RbHoMgBr$_{6}$ [#163] / r2SCAN+rVV10 / energy separation between the two highest valence bands: 0.00 eV
Zr$_{4}$PtCu$_{3}$ [#25] / r²SCAN / n(Zr 4d) per atom summed over filled states: 3.1 / normalized first moment of the occupied Zr 4d projected density of states about E$_{F}$: -2.07 eV / n(Pt 5d) per atom summed over filled states: 8.8 / normalized first moment of the occupied Pt 5d projected density of states about E$_{F}$: -4.34 eV / n(Cu 3d) per atom summed over filled states: 9.6 / normalized first moment of the occupied Cu 3d projected density of states about E$_{F}$: -3.57 eV
LaIrPdSn2 [P21/m] / r²SCAN / resistivity × MFP, worst axis: 33.1 ×10⁻¹⁶ Ω m²
TaW$_{5}$ [#12] / r²SCAN / CIE 1976 lightness: 79 / a* coordinate in CIELAB color space: 2 / CIELAB b*: 2 / CIELAB chroma: 3
Ba$_{2}$PdO$_{2}$F$_{2}$ [#139] / r²SCAN / absolute value of eQV_zz/h at the oxygen nucleus: 10.5 MHz / highest ν$_{NQR}$(O): 3.13 MHz / electric field gradient V$_{zz}$ at F: 1.30 ×10²¹ V/m² / asymmetry parameter η of the F EFG tensor: 0.00
Ti$_{6}$VNi$_{5}$ [#10] / r²SCAN / formation enthalpy: -0.3 eV atom⁻¹
Ac$_{4}$O$_{4}$(PO$_{4}$)Cl [#31] / r²SCAN / calculated SOC-corrected minimum direct gap: 4.61 eV
TiRhAu$_{2}$ [#129] / r²SCAN / real part of the dielectric constant at a wavelength of 633 nm: 12 / imaginary permittivity ε″ at 633 nm: 26